First-principles data

| compound | space group | system | method | remark | result |
|---|---|---|---|---|---|
| amorphous Ga-Zn oxide (Ga:Zn = 5:1) | - | Ga atom (bonded to 4 O; 3.23 Å from the defect) at interstitial H (charge -1; as a hydroxyl; nearest metals Ga at 2.4 Å, Ga at 2.5 Å, Ga at 2.8 Å, Ga at 3.0 Å and Ga at 3.2 Å) | HSE06 on r²SCAN geometries | such values missed their lab check; a learned potential made the glass; metals trap two of the electrons; includes a lasting rearrangement of the glass | ⁷¹Ga NMR quadrupolar coupling parameter C_Q -13.9 MHz |
| zinc-blende GaP | F-43m, #216 | V_Ga–H_i center, charge -1, spin 1/2, about Cs symmetry, nucleus: P with 3 Ga at 2.35 to 2.36 Å, with the most spin | DD-PBE0 on HSE06 geometries | - | net spin within the atom's Voronoi cell 0.521 electrons |
| β-Si3N4(0001) with 6.0 NH2 and 6.0 NH per nm² | - | band of the rock of CH2 bonded to two C (the higher in wavenumber of 2 such; one mode per cell) at the reacting site after the step Ru(chd)(CO)3 → Ru(chd)(CO)2* + CO (chd = 1,3-cyclohexadiene), 1.5 nm² cell | r²SCAN+rVV10 | the product may have lower forms | fraction of the band's vibrational character from the assigned motion 70 % |
| gas-phase dissociation ZnH(OSiMe3) → Zn(OSiMe3) + H | - | - | CCSD(T)//ωB97X-D3(BJ) | not checked against measurements | bond cleavage energy at 0 K 3.50 eV |
| amorphous In-Zn mixed oxide with a molar In-to-Zn ratio of 2:1 | - | Zn atom (bonded to 4 O at 1.89 to 2.04 Å), pristine, quenched model 5 | HSE06 on r²SCAN geometries | such values missed their lab check; a learned potential made the glass | ⁶⁷Zn quadrupole coupling constant (C_Q) 44.0 MHz |
| H2 on amorphous HfO2 (6.7 F per nm²) | - | associative (non-dissociative) adsorption at 0.84 nm⁻² | r²SCAN+rVV10 | one small patch, and a learned potential made the glass; the surface is metastable, as it has a lower form | shortest bond from adsorbate H to surface Hf 2.50 Å; largest H-H bond length change upon adsorption 0.009 Å |
| Ruddlesden-Popper Sr4Ti3O10 with 2 Hf for Ti in 2 formula units | - | lowest arrangement found, stress-free, space group P21/c, the ideal Ruddlesden-Popper cell's axes a ≤ b | DFT (LDA) | the same calculation in r2SCAN+rVV10 missed its lab check; the Ruddlesden-Popper cell can't hold tilts that may lower it | a-axis soft-mode frequency 70 cm^-1; soft phonon frequency for polarization along b 70 cm^-1; soft-mode wavenumber along c 218 cm^-1; soft-mode fraction of the ionic dielectric tensor component ε_ion,aa 0.17; ratio of the soft-mode dielectric strength to the ionic permittivity along b 0.17; fractional soft-mode contribution to ε_ion along c 0.12 |
| amorphous In-Zn mixed oxide with a molar In-to-Zn ratio of 1:2 | - | O atom (bonded to 4 Zn at 1.94 to 2.07 Å), pristine, quenched model 5 | DFT-r2SCAN | such values missed their lab check; a learned potential made the glass | ¹⁷O quadrupolar coupling constant C_Q -3.18 MHz; quadrupolar asymmetry parameter η_Q 0.85 |
| amorphous mixed oxide of indium, gallium and zinc in the atomic proportions 1:1:4 | - | O atom (bonded to 1 In and 2 Ga; 2.96 Å from the defect) at an O vacancy holding one H (charge -1; as H on metal; the missing O was bonded to 1 Ga and 2 Zn; nearest metals Zn at 1.4 Å, Ga at 1.8 Å, Zn at 2.0 Å, Zn at 3.4 Å and In at 3.6 Å) | HSE06 on r²SCAN geometries | such values missed their lab check; a learned potential made the glass; it may ionize in a larger cell; metals trap two of the electrons, and in HSE06 such forms are almost never as stable as charge +1 | ¹⁷O quadrupolar coupling constant C_Q 5.31 MHz |
| a-HfO2-coated a-InGaZnO4 | - | O atom (bonded to 1 H at 0.97 Å, 1 Zn at 2.04 Å and 2 In at 2.12 to 2.32 Å; bonded to the added H; 5.4 Å into the amorphous InGaZnO4 from the interface) at interstitial H (charge +1; 5.8 Å into the amorphous InGaZnO4 from the interface) in a stack | HSE06 ΔSCF | atoms' shifts narrowly missed their lab check; one small model of the interface | O 1s XPS peak shift toward higher binding energy from the average position inside the amorphous InGaZnO4 before the defect is introduced 2.14 eV |
| pristine wurtzite ZnO(10-10) | - | ligand transfer O* + SOF2 → O-SOF* + F*, which hands F to a top Zn atom (originally bonded to 3 O), 1.34 nm² slab cell | r²SCAN+rVV10 | - | r(F-Zn) at the TS, bond formed 2.04 Å; r(S-O) at the TS, bond formed 1.86 Å; r(S-F) at the TS, bond broken 1.91 Å; minimum possible magnitude of the TS imaginary frequency 120 cm^-1 |
| amorphous In-Ga-Zn oxide (In:Ga:Zn = 5:1:6) | - | In atom (bonded to 5 O at 2.05 to 2.29 Å), defect-free, quenched sample 6 | DFT-r2SCAN | such values missed their lab check, which had only other elements; a learned potential made the glass; the sign means little, as η is near 1 | ¹¹⁵In NMR quadrupolar coupling parameter C_Q 277 MHz; quadrupolar asymmetry parameter η_Q 0.97 |
| MgZnO2 in space group Pmc2₁ with 3.12% Hf substitution on the Mg sublattice, 6.6×10²⁰ cm⁻³ | - | non-SOC calculation, ordered alloy host at its undoped r2SCAN lattice constants, periodic neutral impurity array | TASK on r²SCAN geometries | the same calculation in HSE06 missed its lab check | optical bandgap increase with E_F raised rigidly in the undoped host bands to give the same electron count 1.032 eV; optical effective mass m*_opt from rigidly filling the undoped host's conduction band with as many electrons 0.515 m_0; bare plasma frequency ω_p of the pristine host under rigid-band n-type doping to the same carrier density 1.88 eV |
| gaseous Nb(SiCl3)(CH3)3Cl | - | - | ωB97X-D3(BJ) | - | μ 3.77 D |
| water-solvated [Co(C8H4O4)(H2O)5] complex | - | octahedral, quartet, ligand bound by 1 carboxyl O; ligand, in any protonation state: phthalate | B3LYP-D4/C-PCM with 12 explicit outer waters | - | Co–O(ligand carboxyl) bond distance (mean) 2.073 Å; average Co–O_w bond distance 2.151 Å; number of H-bonds donated to outer-shell waters 7; number of hydrogen bonds donated to the solute by outer-shell water molecules 8 |
| clean (2 × 1) Si(001) surface | - | band of the rock of AsH2 bonded to Si (one mode per cell) at the reacting site after the step AsH3(g) → AsH2* + H* (at the two atoms of one dimer (bare Si and bare Sn)), 2.4 nm² per periodic cell | rev-vdW-DF2 | the product may have lower forms | harmonic vibrational frequency 610 cm^-1 |